Compound & Symmetry & System & Method & Remark & Result \\
\hline
ZnHfO3 & R3c & - & r2SCAN & - & calculated band gap 4.24 eV \\
Ta2Pb & I4/mmm & -1.2% biaxial strain in the (110) plane & PBEsol & - & mean density of states in a window of roughly ±0.2 eV centred on E$_F$ 0.414 states/eV per atom; average v$_F$ 5.225 10⁵ m/s; E$_{strained}$ − E$_{unstrained}$ 5.781 meV atom⁻¹; mean in-plane stress σ$_∥$ (positive = tensile) -4.059 GPa \\
La$_2$AsTe & R3m & - & PBEsol & - & Debye characteristic temperature from elastic data 237.0 K \\
IrCdKH$_6$ & F$\bar{4}$3m & - & r2SCAN & - & calculated band gap 3.72 eV \\
ordered AgInSe$_{1.5}$S$_{0.5}$ & C2 & - & PET-OMat-S (machine-learned potential) & - & formation energy -0.43 eV atom⁻¹ \\
PdPtSc$_2$ & Fm$\bar{3}$m & - & r2SCAN & without LO-TO splitting & maximum zone-center phonon frequency (no LO-TO splitting) 250 cm-1 \\
Li$_2$SrGeS$_2$Se$_2$ & C2 & (001) plane strained biaxially by +1% & PET-OMat-S+D3(BJ) (machine-learned potential) & - & volume 22.1 Å^3/atom \\
KGeSb & R3m & - & r2SCAN & - & m$_e$* 0.08 m0 \\
ordered MgHf$_{0.5}$Zr$_{0.5}$Rh$_2$ & P4/mmm & - & PBEsol & without LO-TO splitting & maximum zone-center phonon frequency (no LO-TO splitting) 325 cm-1 \\
La$_3$CdO & Pm$\bar{3}$m & - & HSE06 & without LO-TO splitting & maximum zone-center phonon frequency (no LO-TO splitting) 338 cm-1 \\
Li2BaMg2Ga2 & R-3m & - & PBEsol & - & lowest zone-center optical phonon frequency (negative if imaginary) 63.87 cm-1; phonon-limited basal-plane resistivity at 300 K 36.65 μΩ-cm; c-axis electron-phonon resistivity at 300 K 109.7 μΩ-cm; electron-phonon interaction constant lambda 0.643; 300 K electron mean free path 4.163 nm \\
KLiMgTe2 & I-4m2 & - & N12-SX & - & calculated minimum direct band gap 3.290 eV; hole effective mass m$_h$* harmonically averaged over directions 0.663 m0 \\
ordered Sn$_{0.75}$Ge$_{0.25}$Se & Cm & pressurized to 1.5 GPa & r2SCAN & - & volume 30.2 Å^3/atom \\
CGe$_2$ & I4$_1$/amd & - & HSE06 & - & calculated band gap 0.00 eV \\
Sn$_2$HfS$_5$Se & P3m1 & - & rVV10 & - & lowest zone-center optical phonon frequency (negative if imaginary) 18.63 cm-1 \\
Ga$_5$P$_4$Bi & R3m & - & SevenNet-0 (machine-learned potential) & - & volume 22.7 Å^3/atom \\
SnInSb & P3m1 & - & PBEsol & without LO-TO splitting & maximum zone-center phonon frequency (no LO-TO splitting) 123 cm-1 \\
InTi$_2$Hf$_2$ & Immm & - & PBEsol & - & mean density of states in a window of roughly ±0.4 eV centred on E$_F$ 1.096 states/eV per atom; Γ-point frequency of the computational cell's topmost phonon branch 251.4 cm-1; excess enthalpy over a mechanical mixture of Immm Ti$_4$In and Immm Hf$_4$In -1.075 meV atom⁻¹ \\
H$_3$OI & R3m & - & r2SCAN+D3(BJ) & - & volume 16.4 Å^3/atom \\
GaIn$_2$Cu$_3$Te$_6$ & Cm & - & LDA & - & mean density of states in a window of roughly ±0.4 eV centred on E$_F$ 0.170 states/eV per atom \\
GaLaInCa & F$\bar{4}$3m & - & OFR2 & - & formation energy -0.53 eV atom⁻¹ \\
AgRuScY & P4mm & - & r2SCAN & - & lattice parameter a 3.339 Å; lattice constant c 7.135 Å; ρ 7.156 g/cc; avg. NN distance r$_{NN}$ 2.861 Å \\
ZnTi$_3$N & P6$_3$/mmc & - & r2SCAN+D3(BJ)-ATM & - & mean density of states in a window of roughly ±0.2 eV centred on E$_F$ 0.357 states/eV per atom \\
ordered TlCd$_{0.5}$Zn$_{0.5}$F$_3$ & Fm$\bar{3}$m & using the Cs$_2$CdZnF$_6$ cell parameters & HSE06 & without LO-TO splitting & maximum zone-center phonon frequency (no LO-TO splitting) 442 cm-1 \\